Calculations on Si substituting for Al (Si_Al) in CuZn2AlTe4 in #121 (in the growth limit that most favours this defect) with r2SCAN+rVV10 with HSE06 band edges yield a formation energy for EF in the middle of the band gap of 1.04 eV.
Calculations on a vacancy on the Se sublattice (V_Se) in Rb2Se2 in #189 (site 2e, (x, y, z) = (0, 0, 0.3), μ limit with the lowest defect E_form) with r2SCAN+rVV10 with HSE06 band edges yield a formation energy for EF in the middle of the band gap of 0.30 eV.
Calculations on interstitial H in Sn2P2Se6 in P21/c (in the growth that favours it most) with r2SCAN+rVV10 with HSE06 band edges (remark: further charges may be stable) yield a formation energy for EF in the middle of the band gap of 1.39 eV.
Calculations on B substituting for Si (B_Si) in 8H-silicon carbide (2b site (1/3, 2/3, 0.75), under the growth conditions most favorable for the defect) with r2SCAN with HSE06 band edges (remark: further charges may be stable) yield a formation energy for EF in the middle of the band gap of 1.63 eV.